Simulation summary

LDA gives wurtzite cadmium sulphide [P63mc] (remark: doubtful: it includes the strain energy of another functional's geometry) an energy relative to the zinc blende structure of -0.93 meV/atom.